Mo2Ni (P-3m1, trigonal); DFT-LDA; E_form: 0.24 eV atom⁻¹
AlBNP (P3m1); GGA-PBE (remark: without LO-TO splitting); highest Γ-point phonon frequency: 827 cm⁻¹